At the B2GP-PLYP-D3(BJ)//ωB97X-D3(BJ) level, the gas-phase EI fragmentation pathway IrO2F2 + e⁻ → IrOF2 + O⁺ + 2e⁻ (remark: not checked against measurements; spin-contaminated) shows a thermodynamic threshold energy at 0 K of 16.76 eV.
According to ωB97M-V//ωB97X-D3(BJ), the gas-phase dissociative electron attachment e⁻ + TiCl4(NH3) → TiCl3(NH3)⁻ + Cl (remark: not checked against measurements; far from the other functionals) has a thermodynamic threshold energy at 0 K of 1.42 eV.
According to r²SCAN-D4//ωB97X-D3(BJ), the gas-phase dissociative ionization e⁻ + BMe(NMe3) → B(NMe3)⁺ + CH3 + 2 e⁻ (remark: not checked against measurements) has a thermodynamic threshold energy at 0 K of 8.73 eV.
According to CCSD(T)//ωB97X-D3(BJ), the gas-phase ion-pair formation e⁻ + 1,4-C6H4(NH2)2 → C6H6N⁺ (SMILES Nc1cc[c]cc1) + NH2⁻ + e⁻ (parent molecule: 1,4-diaminobenzene) (remark: not checked against measurements) has a thermodynamic threshold energy at 0 K of 11.34 eV.
At the B2GP-PLYP-D3(BJ)//ωB97X-D3(BJ) level, gas-phase negative ion formation via e⁻ + CoH(CO)4 → Co(CO)4 + H⁻ (remark: not checked against measurements; the double hybrid and the other functionals disagree; spin-contaminated) shows a thermodynamic threshold energy at 0 K of 3.46 eV.
At the B2GP-PLYP-D3(BJ)//ωB97X-D3(BJ) level, the gas-phase dissociative electron attachment e⁻ + MoO2(Me-amd) → MoO(Me-amd)⁻ + O (Me-amd: N,N'-dimethylacetamidinato) (remark: not checked against measurements; a ground state's spin is unsure; spin-contaminated) shows a thermodynamic threshold energy at 0 K of 6.93 eV.
At the ωB97M-V//ωB97X-D3(BJ) level, the gas-phase ion-pair formation e⁻ + GaH3(NMe3) → GaH2(NMe3)⁺ + H⁻ + e⁻ (remark: not checked against measurements) shows a thermodynamic threshold energy at 0 K of 8.09 eV.
According to ωB97M-V//ωB97X-D3(BJ), electron-impact ion-pair formation from gas-phase SnH2(NH3) producing SnH2⁻ and NH3⁺ (remark: not checked against measurements) has a thermodynamic threshold energy at 0 K of 9.78 eV.
At the r²SCAN-D4//ωB97X-D3(BJ) level, the gas-phase reaction e + YBr → Br⁺ + Y + 2e (remark: not checked against measurements; includes a large, rough spin-orbit shift; an atom's spin-orbit lowering may be too small) shows a thermodynamic threshold energy at 0 K of 16.13 eV.
At the r²SCAN-D4//ωB97X-D3(BJ) level, electron-impact ionization of InH3(OH2)(g) with fragmentation (ion: InH3⁺ as weakly associated fragments, neutral: H2O, outgoing electrons: 2) (remark: not checked against measurements) shows a thermodynamic threshold energy at 0 K of 9.96 eV.
According to PBE0-D3(BJ)//ωB97X-D3(BJ), the gas-phase dissociative ionization e⁻ + Ni(EtCp)F → NiF + EtCp⁺ + 2 e⁻ (remark: not checked against measurements; a ground state's spin is unsure) has a thermodynamic threshold energy at 0 K of 11.47 eV.
According to B2GP-PLYP-D3(BJ)//ωB97X-D3(BJ), the gas-phase dissociative electron attachment e⁻ + AlMe(NH2)2 → AlMe(NH2)⁻ + NH2 (remark: not checked against measurements) has a thermodynamic threshold energy at 0 K of 3.73 eV.
At the CCSD(T)//ωB97X-D3(BJ) level, the gas-phase ion-pair formation e⁻ + SiH3Et → SiH2Et⁺ + H⁻ + e⁻ (remark: not checked against measurements) shows a thermodynamic threshold energy at 0 K of 10.30 eV.
According to CCSD(T)//ωB97X-D3(BJ), the gas-phase EI fragmentation pathway ZrCl2(NH2)2 + e⁻ → ZrCl(NH2)2 + Cl⁺ + 2e⁻ (remark: not checked against measurements) has a thermodynamic threshold energy at 0 K of 17.98 eV.
According to r²SCAN-D4//ωB97X-D3(BJ), the gas-phase ion-pair formation e⁻ + ZnEtPh → ZnEt⁺ + Ph⁻ + e⁻ (remark: not checked against measurements) has a thermodynamic threshold energy at 0 K of 9.46 eV.
According to ωB97M-V//ωB97X-D3(BJ), dissociative electron ionisation of an isolated GaF3(CO) molecule into GaF3⁺, neutral CO and 2 outgoing electrons (remark: not checked against measurements; unsure, as CCSD(T) disagrees) has a thermodynamic threshold energy at 0 K of 14.30 eV.